First-principles data

orthorhombic Mg8Rh2Ag (Cmmm) / r2SCAN / nearest-neighbour bond length d(Mg–Rh): 2.61 Å / nearest-neighbour spacing d(Mg–Mg): 2.74 Å / nearest-neighbour bond length d(Mg–Ag): 2.83 Å
monoclinic CuMgMn3O8 (C2/m) / r²SCAN+U / nearest-neighbour bond length d(Mn–O): 1.88 Å / nearest-neighbour bond length d(Cu–O): 2.00 Å / nearest-neighbour bond length d(Mg–O): 2.00 Å